Computed values

| Formula | Symmetry | System | Theory | Result |
|---|---|---|---|---|
| YTaN₂ | P6₃/mmc | - | MACE-MPA-0 (machine-learned potential) | cell volume per atom 12.0 Å³ per atom |
| Ba₂CrWNi₂As₄ | C222 | 1/1 SL | LDA | net magnetization 0.33 μB/atom |
| Mg₂Co₂Ga₃ | C2/m | - | PBEsol | heat of formation -0.25 eV per atom |
| Zr₂TeSe | Pmc2₁ | - | HSE06 | density of states N(E) averaged over approximately EF ± 0.4 eV 0.298 states/eV per atom |
| Mg₂TiVIr₂Zn₂ | Pmn2₁ | 2/2 SL | PBEsol | heat of formation -0.33 eV per atom |
| CsKTl2Pb2 | P4mm | - | PBEsol | heat of formation -0.14 eV per atom |
| Li₃AgH₄S₄ | P2 | - | PBEsol | vt (polycrystal) 1.458 km/s; Debye temperature from elastic wave velocities 197.0 K |
| Pd₃Cu₂ | R3̄m | - | HISS | cell volume per atom 13.9 Å³ per atom |